| Compound | Symmetry | System | experimental value | Functional | Remark | Result |
|---|---|---|---|---|---|---|
| epsilon-NiIn | P6/mmm | (0001) surface, ending in Ni3In over 2 In and, on the other side, ending in 2 In over Ni3In | - | DFT (r2SCAN) | - | mean surface energy 1.24 J/m²; mean tensile surface stress averaged over directions 1.9 N/m |
| α-iron tetraphosphide | - | - | band gap 0.32 eV (monoclinic, 300 K, thermal gap, twice the resistivity activation energy, resistivity vs temperature) | DFT (r2SCAN) | - | computed least direct gap 1.26 eV |
| UFe₂Si₂ | I4/mmm, tetragonal | (101)-oriented surface, outermost layer Fe, subsurface Si and, on the other side, outermost layer U, subsurface Fe | - | DFT (r2SCAN) | - | mean surface energy 1.97 J/m²; mean tensile surface stress averaged over directions -0.6 N/m |
| wurtzite gallium mononitride | P6₃mc, hexagonal | complex of a Mg-on-Ga substitution and a Fe-on-Ga substitution | - | hybrid DFT (HSE06) | - | binding energy (positive if they attract) (Fe_Ga(0) + Mg_Ga(0) → Fe_Ga–Mg_Ga(0)) 0.47 eV; binding energy (positive if they attract) (Fe_Ga(0) + Mg_Ga(-1) → Fe_Ga–Mg_Ga(-1)) 0.04 eV |
| hexagonal trilithium phosphide | P6₃/mmc, hexagonal | Zn-on-Li substitution, site 2b at 0 0 0.25 | - | DD-RSH-CAM | - | transition level above valence band (+1/0) 1.65 eV; transition level below conduction band (+1/0) 0.04 eV |
| calcium gallium sulfide | Fddd, orthorhombic | (001)-oriented surface, outermost layer half a plane of Ca, subsurface S, Ga₂S₂, S and Ca, from the bulk band edges | - | DFT (r2SCAN) | - | electron affinity 1.88 eV |
| MgSb₂O₄ | P4₂/mbc, tetragonal | O vacancy, site 8h at 0.13 0.4 0 | - | r2SCAN with HSE06 band edges | further charges may be stable | transition level above valence band (+2/+1) 1.90 eV; transition level below conduction band (+2/+1) 1.52 eV; transition level above valence band (+1/0) 1.90 eV; transition level below conduction band (+1/0) 1.52 eV |
| MoTe₃ | P2₁/c, monoclinic | - | - | hybrid DFT (HSE06) | - | computed layer band gap 0.56 eV |
| lanthanum metaborate | C2/c, monoclinic | interstitial La | - | r2SCAN with HSE06 band edges | - | emission width at 300 K (hole capture at charge +2) 0.65 eV |
| Ba₄SrO₅ | I4/m, tetragonal | La-on-Sr substitution | - | r2SCAN with HSE06 band edges | - | transition level above valence band (+1/0) 3.49 eV; transition level below conduction band (+1/0) 0.00 eV |
| monoclinic zirconium(IV) oxide | P2₁/c, monoclinic | complex of an Y-on-Zr substitution and an Y-on-Zr substitution | - | hybrid DFT (HSE06) | - | transition level above valence band (0/-2) 1.14 eV; transition level below conduction band (0/-2) 4.07 eV |
| indium gallium zinc oxide | P2/m, monoclinic | complex of a W-on-In substitution and a Hf-on-In substitution, an ordered alloy | - | hybrid DFT (HSE06) | Hf_In–W_In(+4) may not be converged; shallow levels aren't counted | highest stable charge 4 e |